A free-standing 2D crystal of VSSe was studied in WC, where its total magnetic moment per atom equals 0.18 μ_B/atom.
Experimentally, unstrained CdTe (F-43m) has a Poisson's ratio of 0.4. Experimentally, unstrained CdTe (zincblende, F-43m) has a longitudinal speed of sound of 3.4 km/s (300 K), a transverse speed of sound of 1.7 km/s (300 K) and a Debye temperature of 160 K (calorimetric, low-temperature limit). cadmium telluride (on the lattice of HgTe) was studied in WC, where its Poisson's ratio (Voigt–Reuss–Hill average) equals 0.330, its polycrystalline longitudinal sound velocity equals 3.162 km/s, its transverse sound velocity vt of the polycrystalline aggregate equals 1.594 km/s and its Debye temperature derived from elastic moduli equals 163.3 K.
Within PBE+D3, AgCsF2 [P4/mmm, No. 123] is found to have an electron effective mass m* of 0.46 m_0.
Within PBEsol, RhTi [Pm-3m, No. 221] (on the lattice of MnRh) is found to have a mean nearest-neighbor separation of 2.587 angstrom and an average nearest-neighbor distance at the 8-coordinate Ti site of 2.587 angstrom.
NbTa2Si6 [C222, No. 21] (+1% biaxial strain in the (001) plane) was studied in PBEsol, where its energy relative to the unstrained structure equals 3.653 meV/atom and its mean biaxial stress (tension positive) equals 4.158 GPa.
Within PET-OMat-S (machine-learned potential), Al2CuAg [P4mm, No. 99] (-3% uniaxial strain along [100]) is found to have a volume of 15.2 Å3/atom.
Cs4HFBr2 [Cmmm, No. 65] was studied in HSEsol, where its computed minimum direct band gap equals 4.316 eV.
Within PBE+D3(BJ), Cu2CaO2 [I41/amd, No. 141] (+1% biaxial strain in the (001) plane) is found to have a computed minimum direct band gap of 1.635 eV.
ZnTlGaO4 [R3m] (+2% uniaxial strain along [11-20], other dimensions held) was studied in HSE03, where its computed band gap equals 1.44 eV.
MoZrHf2N4 [P3m1, No. 156] (+2.4% uniaxial strain along [11-20]) was studied in PBEsol, where its mean density of states in a window of roughly ±0.2 eV centred on EF equals 0.376 states/eV per atom, its energy relative to the unstrained structure equals 6.671 meV/atom and its uniaxial stress (tension positive) equals 8.361 GPa.
Within PET-MAD-S 1.6+D3(BJ) (machine-learned potential), ordered CuInS1.5Se0.5 [C2, No. 5] is found to have an incompressibility of 70 GPa.
Within PET-MAD-S 1.6 (machine-learned potential), ReTaSi [Ima2, No. 46] (+1% biaxial strain in the (100) plane) is found to have a volume of 14.9 Å3/atom.
Within PBEsol+U, Ni3ZnO4 [R-3m, No. 166] (+2% biaxial strain in the (0001) plane, other dimensions held) is found to have a total magnetic moment per atom of 0.00 μ_B/atom.
Within SevenNet-0 (machine-learned potential), ordered Cd0.5Mg0.5Pt2 [P-6, No. 174] is found to have a volume of 16.5 Å3/atom.
A free-standing 2D crystal of Bi2NiTe4 was studied in PBEsol, where its E_vac − EF equals 4.36 eV.
Within PET-OMAD-S (machine-learned potential), ordered Sr0.5Ca0.5Zr0.5Ti0.5O3 [P-42c, No. 112] (+2% uniaxial strain along [001]) is found to have an energy relative to the unstrained structure of 4.265 meV/atom and a uniaxial stress (tension positive) of 5.410 GPa.